The (111) surface of Al3GaPt2 (Pn-3m, cubic) was studied in PET-MAD, on structures that it relaxed and DFT didn't (remark: on (111), nearest to Al), where its Ea(H2(g) dissociative adsorption, MLIP//MLIP) equals 0.56 eV and its transition-state energy for H2 dissociation (MLIP energies and geometries) equals 0.56 eV.